Simulation summary

the arsenic–lead neutral-atom pair in isolation (lowest-lying state found, measured from the free-atom dissociation limit) was studied in scalar-relativistic Hartree-Fock (remark: not checked against measurements; lacks spin-orbit coupling, which matters here), where its interaction energy at a separation of 1.8 Å equals 7.230 eV, its interaction energy at a separation of 2 Å equals 2.646 eV and its interaction energy at a separation of 2.2 Å equals 0.686 eV.
the antipolar Pbca phase of HfO2 with Ba substituted on 9.38% of the cation sites and 4.69% of the O sites vacant for charge compensation (fully relaxed, single Hf29Ba3O61 SQS) was studied in r²SCAN+rVV10 (remark: not checked against measurements), where its shortest pseudocubic lattice parameter equals 5.032 Å, its intermediate axis length of the pseudocubic unit cell equals 5.144 Å and its maximum pseudocubic lattice parameter equals 5.275 Å.
Within r²SCAN+rVV10, the etch reaction MgCl2(s) + 2 THF(g) → MgCl2(THF)2(g) of bulk MgCl2 (R-3m) is found to have an energy of the overall reaction per atom removed of 0.20 eV.
SiI3 bound to the Si-terminated (210) face of TiSi (unit cell with b < c < a) was studied in r²SCAN+rVV10//rev-vdW-DF2 (remark: the same calculation in rev-vdW-DF2 missed its lab check; an adsorbate has partly split; some starts fell apart, so it may be short-lived), where its ΔE_form with HI, SiH4 and H2 gases as the energy reference equals -4.08 eV.
Within scalar-relativistic r²SCAN, the carbon–sodium neutral-atom pair in isolation (lowest-lying state found, unrestricted orbitals) is found to have a N↑ − N↓ at 0.3 Å separation of 3, a N↑ − N↓ at 0.35 Å separation of 3, a N↑ − N↓ at 0.4 Å separation of 3, a N↑ − N↓ at 0.45 Å separation of 3, a N↑ − N↓ at 0.5 Å separation of 3 and a N↑ − N↓ at 0.6 Å separation of 3.
Within ωB97M-V//r²SCAN+rVV10, SO2 on clean anatase TiO2(101) (adsorbed without dissociation, 0.86/nm²) (remark: not checked against measurements) is found to have a binding energy to the surface (negative if bound) of -0.91 eV.
Within r2SCAN meta-GGA, an O vacancy with added F near the interface of amorphous HfO2 on amorphous In2O3 (0.0 Å into the amorphous HfO2 from interface 1) (remark: one site in one model; a lower structure may be missing; not checked against measurements) is found to have a fluorine binding energy (positive when bound, relative to the free atom) for EF at the top of the valence band of amorphous In2O3 of 4.05 eV, a dissociation energy for release of a free F atom, EF at midgap of a-In2O3 of 4.61 eV and an Eb(F) at EF = EC of a-In2O3 (vs. free F atom, Eb > 0 means bound) of 5.17 eV.
One Ne atom in hydrogenated amorphous silicon carbonitride (SiCN:H) with 39% H (modelled as Si36N22C28H54) (at one cell's bottleneck, centred 2.17 Å from the nearest atom of the undisturbed glass, closest contact Ne to H 2.28 Å) was studied in r²SCAN on r²SCAN+rVV10 geometries (remark: not checked against measurements; the glass is a bond-switching model), where its activation energy for permeation, from the gas phase to the top of the easiest path through the glass equals 0.08 eV and its Ea for diffusion (highest transition state on the easiest route through the glass vs. the most stable site) equals 0.13 eV.
cobalt at the [1-10] tilt Σ3 (111) symmetric coincidence-site-lattice grain boundary in BCC W (solute concentration at the boundary of 1 atom/0.70 nm²) was studied in r2SCAN meta-GGA (remark: only its sign was checked against measurements), where its solute-induced change in the work of separation per solute atom in the Rice-Wang model, solute staying where cleavage leaves it (negative = embrittling) equals 0.27 eV and its ΔW_sep (solute at its as-cleaved surface site) equals 0.06 J/m².
gaseous CCl4 (name: carbon tetrachloride) was studied in B2GP-PLYP-D3(BJ)//ωB97X-D3(BJ), where its ionisation energy (vertical) equals 11.34 eV.
the Al(CH3)3F adsorbate on the Al/Ir-terminated IrAl(110) facet was studied in rev-vdW-DF2, where its closest Al(ads)–Ir(surf) contact equals 2.56 Å, its minimum Al-Al bond length between adsorbate and surface equals 2.79 Å, its closest C(ads)–Ir(surf) contact equals 2.23 Å, its closest F(ads)–Al(surf) contact equals 1.92 Å, its max. Al-C bond length (adsorbate) equals 2.52 Å and its d_Al–F of the adsorbed species equals 1.83 Å.
Within r²SCAN + T-matrix and Boltzmann transport, P on Al's site in wurtzite AlN (P63mc) (charge -2, P relaxed off the site, no free-carrier scattering, 1e20 defects/cm³, averaged over directions) (remark: this method missed its lab check on dopants that give free carriers; the defect's scattering is probably a little low) is found to have a lattice thermal conductivity suppression (1 − κL/κL,0) at 300 K of 72 % and an increase in inverse thermal conductivity at 300 K of 7.4 m K/kW.
polar orthorhombic (Pca21) Hf0.5Zr0.5O2 with Al on 6.25% of the cation sites and compensating vacancies on 1.56% of the O sites (clamped to the polar phase's (111) plane at +3% biaxial strain, in its own lowest orientation, one quasi-random Hf15Zr15Al2O63 cell) was studied in DFT (PBEsol) (remark: not checked against measurements; the best-oriented polar phase is strongly distorted), where its relative phase energy with the monoclinic film taken as zero equals 39.0 meV per formula unit.
Within r2SCAN meta-GGA, Si on Pb's site in tetragonal PbTiO3 (P4mm) is found to have a number of unpaired electrons in the +2 charge state of 0.0.
CO(ads) on Si-terminated t-MoSi2(112) (Cl precoverage = 2.4 nm⁻²) (simulation cell of 1.65 nm² in the surface plane) was studied in optB88-vdW//rev-vdW-DF2 (remark: the same calculation in rev-vdW-DF2 missed its lab check on clean surfaces; the clean surface's cell may differ in width), where its adsorption energy difference from the bare surface (positive if weaker) equals -0.27 eV.
Within transition-state theory on r²SCAN+rVV10, HfCl4 adsorbed on a full inhibitor layer of methanethiol (bound by MeSH → CH3S* + ½ H2; 6.3 per nm²) on bare ruthenium(0001) (1.57 nm² slab cell, gas phase at 10 Pa) (remark: not checked against measurements; the inhibitors move aside, over an unknown barrier; with estimated vibrations) is found to have a common logarithm of the fraction of sites occupied by the intact molecule at equilibrium at 250 °C, disregarding reactions of -2.2.
The band of the bend of SiH bonded to two Ge and Si (2 modes per cell) at the reacting site after the step SiH2Cl2(g) → SiHCl2* + H* (at the two atoms of one dimer (bare Si and bare Si)) on clean Si0.25Ge0.75(001)-2×1 (lateral cell size 2.5 nm²) was studied in rev-vdW-DF2 (remark: the product may have lower forms), where its intensity-weighted mean harmonic frequency equals 578 cm^-1.
Within ωB97M-V//ωB97X-D3(BJ), the fragmentation pathway [InCl2(OH2)]⁺ → InCl(OH2) + [Cl]⁺ (gas phase) (remark: not checked against measurements) is found to have a reaction energy for dissociation at 0 K of 7.89 eV.
An In substitutional on As in As2Se3 (C2/m, #12) (4i Wyckoff site, 6 Se neighbours, mean distance 2.68 Å) was studied in r²SCAN+rVV10 (remark: this charge state isn't settled), where its indium Bader net charge at a total defect charge of -2 equals 1.19 e.
Within r2SCAN meta-GGA, an isolated [100] nanowire with a diameter of 1.26 nm, made of WSi2 (I4/mmm, #139) (30 atoms per unit cell, composition W10Si20, T = 300 K, transport along the wire axis, projected onto atomic spheres) (remark: another spin state competes) is found to have a fraction of the ballistic conductance carried by undercoordinated atoms of 81.0 %.
Within r²SCAN on r²SCAN+rVV10 geometries, a C atom (bonded to 3 H and C; one of 6 alike) of gaseous triisopropylgallium (Ga(iPr)3) (isolated molecule) is found to have an initial-state Bader charge of C (no core hole) of 0.02 e, a final-state Bader charge of C, including the core-hole charge of -1.08 e and an initial-state C 1s CLS range over like atoms (max − min) of 0.15 eV.
Within r²SCAN+rVV10, WCl5 adsorbed on methylated amorphous SiO2 (a model of SiOCH), with 2.8 Si-CH3 and 1.4 OH per nm² (1.45 nm² cell) (remark: one patch of a glass that a learned potential made; the slab may have a lower form) is found to have a dipole moment change per cell upon adsorption (positive end outward = positive) of -0.59 e Å, a zero-point energy correction to the adsorption energy of 0.03 eV and an adsorption entropy from harmonic vibrational frequencies at 250 °C and 1 bar of -187 J/(mol K).
Within PBEsol on HSE06 geometries, a substitutional Ga impurity complexed with a substitutional Ga impurity in Si (charge -1, spin 1/2, about D3d symmetry, nucleus: Si with 4 Si at 2.36 Å, 4.39 Å from the atom with the most spin, mean of 6 alike) (remark: the isotropic part lacks core polarization) is found to have an A_iso(²⁹Si) of 1.40 MHz and a ²⁹Si dipolar hyperfine coupling T (A∥ = a_iso + 2T) of -0.32 MHz.
Within RPBE//rev-vdW-DF2, CuI* + B* -> Cu* + BI* on copper(111) (remark: the saddle is only one stage's, and another may be higher; a lower minimum lies just before the saddle; DFT didn't follow the whole path; the top lies below the separated reactants or products) is found to have a barrier height from the separately adsorbed reactants of -0.50 eV.
Reacted acetone (turned into C3H7O (with H from the slab, on Si)) on (2×1)-reconstructed Si0.5Ge0.5(100) with each dimer atom capped by a single H (at a coverage of 0.82/nm²) was studied in r²SCAN on r²SCAN+rVV10 geometries (remark: one random arrangement of the alloy; other products may be lower), where its adsorbate-induced vacuum level shift relative to the adsorbate-free surface equals -0.12 eV.
Within scalar-relativistic r²SCAN, the sulfur–rubidium neutral-atom pair in isolation (in the lowest electronic state located) is found to have an energy of the HOMO with the atoms 1.1 Å apart of -2.54 eV, an energy of the HOMO with the atoms 1.2 Å apart of -2.51 eV, an energy of the HOMO with the atoms 1.3 Å apart of -2.50 eV, an energy of the HOMO with the atoms 1.4 Å apart of -2.51 eV, an energy of the HOMO with the atoms 1.5 Å apart of -2.56 eV and an energy of the HOMO with the atoms 1.6 Å apart of -2.35 eV.
Ni2Ta (I4/mmm, #139) (geometry optimized at the r²SCAN level) was studied in r²SCAN with spin–orbit coupling (remark: the lattice has imaginary phonons at 295 K in one or more functionals), where its ballistic-limit conductance per cross-sectional area, current crossing the (001) plane equals 0.480 ×10¹⁵ S/m², its ballistic-limit conductance per cross-sectional area, current crossing the (100) plane equals 0.554 ×10¹⁵ S/m², its ballistic-limit conductance per cross-sectional area, current crossing the (110) plane equals 0.609 ×10¹⁵ S/m², its ballistic-limit conductance per cross-sectional area, current crossing the (101) plane equals 0.552 ×10¹⁵ S/m² and its ballistic-limit conductance per cross-sectional area, current crossing the (111) plane equals 0.601 ×10¹⁵ S/m².
Within r²SCAN-D4//ωB97X-D3(BJ), the gas-phase abstraction MoOCl4 + SiCl3 → MoOCl3 + SiCl4 (remark: the same calculation in ωB97M-V missed its lab check on transition metals' reaction enthalpies) is found to have an enthalpy change from reactants to products at 298 K of -211.7 kJ mol⁻¹.
a freestanding Hf0.5Zr0.5O2 membrane with (-101) faces and 8 cation layers, derived from the monoclinic P21/c polymorph (Hf and Zr ordered on alternate planes, bare slab with its in-plane cell relaxed, areas taken before relaxation) was studied in r²SCAN+rVV10 (remark: not checked against measurements), where its ⟨M–O⟩ bond length of 2-coordinated surface O atoms equals 1.99 Å, its average Bader charge on surface O atoms bonded to 2 cations equals -1.28 e, its ⟨M–O⟩ bond length of 3-coordinated surface O atoms equals 2.10 Å and its average Bader charge on surface O atoms bonded to 3 cations equals -1.30 e.
Within HSE06-D3(BJ) on r²SCAN+rVV10 geometries, one H atom on free-standing graphene with a single C vacancy (at the transition state for passing through) (remark: the spin state depends on the k-mesh) is found to have a net magnetic moment of 1 μ_B.
the copper–yttrium neutral-atom pair in isolation (lowest-lying state found, measured from the free-atom dissociation limit) was studied in scalar-relativistic MP2 (remark: not checked against measurements; less sure, as one determinant describes the pair poorly), where its interaction energy at a separation of 1.5 Å equals 10.67 eV and its interaction energy at a separation of 1.6 Å equals 6.451 eV.
N on O's site next to interstitial H in Si2N2O (Cmc21) (charge -1, spin 1/2, about Cs symmetry, nucleus: Si with 4 N at 1.70 to 1.82 Å, with the most spin, mean of 2 alike) was studied in PBEsol on HSE06 geometries (remark: this charge is never the stable one; the isotropic part lacks core polarization), where its A_iso(²⁹Si) equals -88.5 MHz and its ²⁹Si dipolar hyperfine coupling T (A∥ = a_iso + 2T) equals -17.0 MHz.